When the initial uptake of tricarbonyl(trimethylenemethane)ruthenium after the inhibitor 3-hexyne (100 Pa; a layer with a one-molecule gap in each cell wherever it stays) on bare Ru(0001) surface relative to amorphous TiO2 with 4.1 OH nm⁻² (precursor at 10 Pa) is calculated with transition-state theory on rev-vdW-DF2//r2SCAN+rVV10 (no better than guessing on published processes) (remark: this method missed its lab check on sticking probabilities; first steps on ideal surfaces, not a film's selectivity; one patch of a glass that a learned potential made; the limits are for a further step that takes 1 s or no time; this approach missed its lab check on selectivity; uptake on Ru(0001) is rough; uptake on TiO2 is rough), the lower bound on the uptake rate on Ru(0001) relative to that on TiO2 at 350 °C, as log10 is -4.0 and the upper estimate of log10 of the uptake rate on Ru(0001) relative to TiO2 at 350 °C is -1.5.